First-principles data

With r2SCAN+SOC, we obtain for substitutional Cd on the Ga site (Cd_Ga) (site 3 of 4) in Ga4AlPSb4 (space group R3m) (substituted fraction x = 1/12) (remark: doubtful: it includes the strain energy of another functional's geometry) a ΔE_sub of 0.77 eV.